Calculated properties

formula; symmetry; system; theory; result
Sn3P4; P-43m; on the lattice of Ge3P4; HSE06; calculated band-gap energy 0.6 eV
TaTiSi2; P2/m, monoclinic; with the lattice vectors of TiTaAl2; r2SCAN+SOC; "N(E) within ~0.2 eV of EF 0.765 states/eV per atom; average vF 4.238 10⁵ m/s"